With HSE06 hybrid DFT, we obtain for strontium on the hafnium site (Sr_Hf) in ordered Hf0.5Zr0.5O2 (space group Pc) (chemically ordered alloy) a metastable acceptor level (0/1-) above Ev of 1.37 eV, a metastable acceptor level (0/1-) below Ec of 4.22 eV, a metastable double acceptor level (1-/2-) above Ev of 1.01 eV and a metastable double acceptor level (1-/2-) below Ec of 4.57 eV.
Calculations on La on Hf's site next to Mg on Hf's site in monoclinic HfO2 (space group P21/c) with HSE06 hybrid DFT (remark: the host may rearrange around La_Hf–Mg_Hf(+2); another spin is within 0.1 eV) yield a spin magnetic moment in the +2 charge state of 1 μ_B.
Calculations on a nitrogen self-interstitial (N_i) in GaN with r2SCAN meta-GGA yield a triple donor level (3+/2+) above Ev of -0.53 eV, a double donor level (2+/1+) above Ev of -0.17 eV, a donor level (1+/0) above Ev of 1.48 eV and an acceptor level (0/1-) above Ev of 2.05 eV.
Calculations on Sn on Zr's site in ZrO2 (space group Pca21) with r2SCAN with HSE06 band edges (remark: further charges may be stable) yield a zero-phonon energy for hole capture at a centre of charge -2 of 4.12 eV, a relaxation energy for hole capture in charge state -2 of 1.06 eV, a ⟨ħω⟩ (h⁺ capture, initial q = -2) of 61 meV, a Huang–Rhys factor S (lower bound, hole capture, q = -2) of 17.4, a classical barrier for nonradiative hole capture in charge state -2 of 2.19 eV and a vertical emission energy for radiative hole capture by the -2 state of 3.06 eV.